Simulation summary

La3Ir2 (R-3, rhombohedral) was studied in WC, where its near-Fermi-level density of states (DOS, window half-width ≈ 0.4 eV) equals 0.807 states/eV per atom. zirconium diselenide (ZrSe2) (Fm-3m, cubic) was studied in DFT-PBEsol, where its volume equals 22.9 A^3/atom. A two-dimensional crystal of ordered Sn0.5Ge0.5Se (uniaxial ΔL/L0 = +0.8% along the in-plane direction orthogonal to a shortest lattice vector) was studied in DFT-PBEsol, where its lowest zone-center optical phonon frequency (negative if imaginary) equals 58.82 1/cm. Hf2SnSiO8 (Cmm2, orthorhombic) ((010) in-plane biaxial strain of +1.5%, no out-of-plane cell relaxation) was studied in DFT-PBE, where its directionally averaged hole effective mass (harmonic mean) equals 2.044 m₀ and its average in-plane stress (tensile positive) equals 7.712 GPa. BaCaZr2O6 (Amm2) was studied in MACE-MPA-0 (machine-learned potential), where its lowest zone-center optical phonon frequency (negative if imaginary) equals -93.09 1/cm. KMgSb (P4/nmm, tetragonal) ((001) in-plane biaxial strain of -3%) was studied in PET-OMat-S (machine-learned potential), where its strain energy equals 9.651 meV per atom and its average in-plane stress (tensile positive) equals -1.621 GPa. Within HSE06@PBE, LiMg6GaO8 (P4/mmm, tetragonal) is found to have a calculated band-gap energy of 4.09 eV. Within DFT-PBEsol, CrGe2S3 (Immm) (+1.2% uniaxial strain along [001]) is found to have a longest Ge–neighbour distance in the first coordination sphere of 2.740 Å and an average transverse strain of -0.388 %. BiSb2S3 (P3m1, trigonal) was studied in r2SCAN+rVV10 (remark: doubtful: it includes the strain energy of another functional's geometry), where its formation energy equals -0.30 eV/atom. CrWB2 (Amm2, orthorhombic) was studied in DFT (r2SCAN), where its near-Fermi-level density of states (DOS, window half-width ≈ 0.2 eV) equals 0.500 states/eV per atom and its mean Fermi velocity ⟨vF⟩ equals 4.617 10⁵ m/s. Ba3Al2Si2 (Immm) (+1.5% biaxial strain in the (100) plane) was studied in DFT (r2SCAN), where its longest Ba–neighbour distance in the first coordination sphere equals 3.744 Å and its relative change in the (100) interplanar spacing equals -0.478 %. Within RPBE, reidite-type hafnium orthosilicate is found to have a calculated Eg (direct) of 4.941 eV. Within MACE-MPA-0 (machine-learned potential), TiSiO4 (F-43m) is found to have a B0 of 105 GPa. ordered Zr0.5Ti0.5Si (Pmn21, orthorhombic) ((001) in-plane biaxial strain of -0.5%) was studied in PET-OMat-S (machine-learned potential), where its volume equals 16.3 A^3/atom. Pb2BiNbO6 (Pmm2, orthorhombic) was studied in MACE-MPA-0 (machine-learned potential) (remark: without LO-TO splitting), where its highest optical phonon frequency at Γ equals 814 1/cm. Within DFT-PBE, CdZnSeS (Pmm2, orthorhombic) ((001) in-plane biaxial strain of -2%) is found to have a volume of 24.3 A^3/atom.